First-principles data

rVV10 gives rhombohedral Li2TeI6 (R-3) a bulk modulus K of 17 GPa.

DFT-HSE06 predicts that B4BiAsSb2 (Amm2) (-0.8% biaxial strain in the (001) plane) has an optical absorption threshold at 10 per micron of 3.311 eV, a R(589 nm) of 29.24 %, an index of refraction n for 589 nm light of 3.355, a k at 589 nm of 0.025, an index of refraction n for 193 nm light of 2.441 and a k at 193 nm of 3.235.

GW (G₀W₀@PBEsol) predicts that tetragonal SrPbTe2 (P4/mmm) (on the lattice of CaPbTe2) has a calculated electronic band gap of 1.4 eV.

PET-MAD-S 1.6 (machine-learned potential) gives 2H-SrNiO3 (+2.4% biaxial strain in the (11-20) plane) a mean atomic volume of 12 Å³ per atom.

SevenNet-0 (machine-learned potential) predicts that TiW2 (P63/mmc) has a bulk modulus K of 190 GPa.

DFT (LDA) gives tetragonal NpSbTe (P4/nmm) a mean atomic volume of 26 Å³ per atom.

DFT-HSE06 predicts that monoclinic MoCrSb4 (Cm) (+2.4% biaxial strain in the (001) plane, other dimensions held) has a near-Fermi-level density of states (DOS, window half-width ≈ 0.4 eV) of 0.331 states/eV per atom and a maximum local spin moment of 3.635 μB.

MVS predicts that FeIr8 (I4/mmm) (+3% biaxial strain in the (001) plane) has a near-Fermi-level density of states (DOS, window half-width ≈ 0.2 eV) of 0.851 states/eV per atom, a near-E_F spin polarization of 19.24 % and a maximum local spin moment of 3.254 μB.

DFT-r2SCAN gives tetragonal Ru2Al3 (I4/mmm) (-1.5% biaxial strain in the (001) plane) a near-Fermi-level density of states (DOS, window half-width ≈ 0.2 eV) of 0.253 states/eV per atom, an energy relative to the unstrained structure of 7.802 meV per atom and a mean in-plane stress σ_∥ (positive = tensile) of -6.101 GPa.

DFT-r2SCAN gives Y2InGaAl3P7 (Cm) a directional harmonic mean hole mass ⟨1/m_h*⟩⁻¹ of 0.976 m_e.

PBEsol+DMFT gives monoclinic Rb4CuAu3O8 (Cm) (at 1 GPa) a largest long-lived d-shell local moment in the paramagnetic state of 0.034 μB and a max. d-shell μ_inst of 0.827 μB.

HISS gives trigonal Ru6PtNi2 (P-3m1) (on the lattice of Fe6PtNi2) (remark: doubtful: it relaxed to a cell whose proportions differ from the given one's by over 8%) a calculated electronic band gap of 0.0 eV.